Simulation summary

1. β-ZrF4(100), reaction Zr(tfac)3* + F* + Htfac(g) → Zr(tfac)4* + HF(g) (tfac = trifluoroacetylacetonate) at a top Zr atom (originally bonded to 6 F), 1.54 nm² cell: r2SCAN+rVV10 (remark: not checked against measurements; a state may be metastable; crowded by its periodic images) reaction energy of the ligand's uptake 0.89 eV
2. fluorinated monoclinic HfO2(-111), with 18.3 F per nm², reaction Hf* + F* + H(Me2amd)(g) → Hf(Me2amd)* + HF(g) (Me2amd = N,N'-dimethylacetamidinate) at a top Hf atom (originally bonded to 6 F; already out on the surface, 6.3 Å from its lattice site), in a rebuilt form of the surface, 1.31 nm² cell: ωB97M-V//r2SCAN+rVV10 (remark: not checked against measurements; the surface has many rebuilt forms, and lower ones may exist; the surface is metastable, as it has a lower form) reaction energy of the ligand's uptake -0.02 eV
3. α-AlF₃(011̄2), six-coordinated site, reaction Al* + F* + NH3(g) → Al(NH2)* + HF(g) at a top Al atom (originally bonded to 6 F), 1.92 nm² cell: r2SCAN+rVV10 (remark: not checked against measurements) reaction energy of the ligand's uptake 0.50 eV
4. β-ZrF4(-111), reaction ZrI2* + F* + SiI4(g) → ZrI3* + SiFI3(g) at a top Zr atom (originally bonded to 6 F), 1.80 nm² cell: HSE06-D3(BJ)//r2SCAN+rVV10 (remark: not checked against measurements) reaction energy of the ligand's uptake -0.05 eV
5. fluorinated rutile SnO₂(110) (9.3 F/nm²), reaction Sn(C2H5)* + F* + Zn(C2H5)2(g) → Sn(C2H5)2* + ZnF(C2H5)(g) at a top Sn atom (originally bonded to 5 O and 1 F), 1.29 nm² cell: rev-vdW-DF2//r2SCAN+rVV10 (remark: not checked against measurements; a state may be metastable; sensitive to the slab's thickness) reaction energy of the ligand's uptake 1.51 eV